Simulation summary

Formula & Case & Theory & d(Si–Cl) of the new bond in the product [Å] \\
\hline
Si(110) capped by a monolayer of F, one on each topmost Si & etch step (*Si)(*SiF)SiF2 + Cl(g) → (*Si)SiClF2 + *SiF• (Cl• breaking the Si-Si chain bond; once the site has reacted with 1 F2), 1.25 nm² cell & r2SCAN+rVV10 & 2.03 \\